Electron carriers in Ba2HoSbO6 (Fm-3m) was studied in HSE06, where its thermoelectric power (TEP) at 600 K with doping of 1e+18 per cubic centimetre equals -458 μV/K, its thermoelectric power (TEP) at 600 K with doping of 1e+19 per cubic centimetre equals -264 μV/K and its thermoelectric power (TEP) at 600 K with doping of 1e+20 per cubic centimetre equals -103 μV/K.

Within r²SCAN with spin–orbit coupling, electron carriers in Sc3TaO7 (C2221) is found to have a thermoelectric power (TEP) at 600 K with doping of 1e+18 per cubic centimetre of -735 μV/K, a thermoelectric power (TEP) at 600 K with doping of 1e+19 per cubic centimetre of -537 μV/K, a thermoelectric power (TEP) at 600 K with doping of 1e+20 per cubic centimetre of -342 μV/K and a thermoelectric power (TEP) at 600 K with doping of 1e+21 per cubic centimetre of -164 μV/K.

Hole carriers in rhombohedral BS was studied in r²SCAN with spin–orbit coupling, where its thermoelectric power (TEP) at 600 K with doping of 1e+18 per cubic centimetre equals 566 μV/K, its thermoelectric power (TEP) at 600 K with doping of 1e+19 per cubic centimetre equals 368 μV/K, its thermoelectric power (TEP) at 600 K with doping of 1e+20 per cubic centimetre equals 180 μV/K and its thermoelectric power (TEP) at 600 K with doping of 1e+21 per cubic centimetre equals 50 μV/K.

Electron carriers in tetragonal SrZrO3 was studied in r²SCAN with spin–orbit coupling, where its thermoelectric power (TEP) at 600 K with doping of 1e+18 per cubic centimetre equals -649 μV/K, its thermoelectric power (TEP) at 600 K with doping of 1e+19 per cubic centimetre equals -452 μV/K, its thermoelectric power (TEP) at 600 K with doping of 1e+20 per cubic centimetre equals -260 μV/K and its thermoelectric power (TEP) at 600 K with doping of 1e+21 per cubic centimetre equals -104 μV/K.